{"compound": "adsorbate-free Co(0001)", "system": "surface Co atom (bonded to 9 Co, and to P of the adsorbate; 0.1 Å above the adsorbate-free surface's top heavy atom) beside intact adsorbed PH3, surface coverage 1.19 nm⁻²", "method": "r²SCAN ΔSCF on r²SCAN+rVV10 geometries", "remark": "its lab check passed, but had no case like this; at best metastable, as a reacted form is lower; about the mean of a spin-split line", "Co 2p3/2 chemical shift referenced to the substrate's own Co 2p3/2 line [eV]": -0.06, "initial-state part of BE(Co 2p3/2) − BE(substrate Co 2p3/2) [eV]": -0.14, "final-state contribution to the Co 2p3/2 core-level shift relative to the substrate peak [eV]": 0.08}